r²SCAN run on cubic Ti₂TcRu [Fm3̄m, cubic] finished: volume per atom = 14.6 Å³ per atom
r²SCAN run on cubic LaYRhPd [F4̄3m, cubic] finished: N(E_F) = 0.51 per eV per atom
r²SCAN+rVV10 run on DL-alanine (C₃H₇NO₂) finished: conduction-band effective mass = 6.50 m_0
r²SCAN run on rhombohedral CsTl₂LaF₆ [R3, rhombohedral] finished: ab-plane hole mass = 4.5 m_0, effective hole mass along the crystallographic c axis = 8.5 m_0
r²SCAN+rVV10 run on triclinic C₁₂H₃₂Br₂NiO₄S₆ [P1̄, triclinic] finished: ΔE to next VB (same spin) = 0.06 eV
r²SCAN run on YScB4 [P6/mmm] finished: Im ε_inter at ħω = 3 eV = 9.8, Im ε_inter at ħω = 5 eV = 8.0
r²SCAN+rVV10 shifted to the HSE06 gap run on monoclinic LiTl₂PaS₄ [P2/m, monoclinic] finished: calculated E_onset − E_g = 0.87 eV, photon energy at which the direct absorption coefficient reaches 10 μm⁻¹ = 3.08 eV, α at 589 nm (direct transitions only) = 0.00 per μm, theoretical maximum power conversion efficiency of a 0.5 μm thick solar cell from direct absorption = 6.5 %
r²SCAN+rVV10 run on monoclinic ordered SiSe₁.₅S₀.₅ [Cm, monoclinic] finished: volume per atom = 27.2 Å³ per atom
r²SCAN+rVV10 run on Rb3In2Bi3 [Cmcm] finished: E_form = -0.43 eV per atom
r²SCAN run on Heusler YAu₂In finished: Re ε_r at 633 nm wavelength = -18, imaginary part of the relative permittivity at 633 nm = 11
r²SCAN+rVV10 run on orthorhombic Ba₆AsS₄ [Cmcm, orthorhombic] finished: B_0 = 37 GPa
r²SCAN run on orthorhombic V₅Cr₆Mn [Cmmm, orthorhombic] finished: n(V 3d) per atom summed over filled states = 3.9, E_F-referenced center of mass of the occupied V 3d partial DOS = -1.52 eV, n(Cr 3d) per atom summed over filled states = 5.2, E_F-referenced center of mass of the occupied Cr 3d partial DOS = -1.70 eV, n(Mn 3d) per atom summed over filled states = 5.6, E_F-referenced center of mass of the occupied Mn 3d partial DOS = -2.73 eV
r²SCAN+U run on trigonal Ba₃Al₂UO₈ [P3̄m1, trigonal] finished: energy above the convex hull = 52 meV atom⁻¹, crystal density = 6.08 g/cm^3
r²SCAN+rVV10 run on tetragonal AgSb₃Te₄ [I4/mmm, tetragonal] finished: G = 19.1 GPa, Young's modulus E = 51.6 GPa, Poisson coefficient = 0.35, crystal density = 6.96 g/cm^3, bulk modulus = 57.2 GPa, universal elastic anisotropy (A_U) = 6.1
r²SCAN+rVV10 run on monoclinic Pr₄CuBr₅ [C2/m, monoclinic] finished: 400–700 nm absorption cross section per volume of a sphere in water in the small-particle limit = 13 μm²/μm³, 700–1350 nm absorption cross section per volume of a sphere in water in the small-particle limit = 16 μm²/μm³
r²SCAN run on hexagonal ScMgAl [P6₃/mmc, hexagonal] finished: lightness (L*) = 79, a* = 1, CIELAB b* = -3, chroma in the CIE L*a*b* colour space = 3